{"formula": "wurtzite-stannite CZGS", "case": "uniaxial [010] strain of +0.8%", "xc": "r2SCAN meta-GGA", "longest distance from Cu to its first shell of neighbours [Å]": 2.306, "mean transverse strain [%]": -0.232}